Simulation summary

Q: What does transition-state theory on rev-vdW-DF2//r2SCAN+rVV10 (no better than guessing on published processes) give for the initial uptake of bis(ethylbenzene)molybdenum after the inhibitor aniline (100 Pa; a layer with a one-molecule gap in each cell wherever it stays) on bare TiN(100) versus amorphous Al2O3 with 7.2 OH per nm² (precursor pressure of 10 Pa) (remark: this method missed its lab check on sticking probabilities; first steps on ideal surfaces, not a film's selectivity; one patch of a glass that a learned potential made; the limits are for a further step that takes 1 s or no time; the slab has a lower form; this approach missed its lab check on selectivity; uptake on TiN(100) is rough)?
A: The log₁₀ of uptake rate on TiN(100) over Al2O3 (lower limit, 250 °C) is -4.1, the log₁₀ of uptake rate on TiN(100) over Al2O3 (lower limit, 350 °C) is -3.0, the upper-bound log10 uptake-rate ratio TiN(100)/Al2O3 at 250 °C is -0.8 and the upper-bound log10 uptake-rate ratio TiN(100)/Al2O3 at 350 °C is 2.0.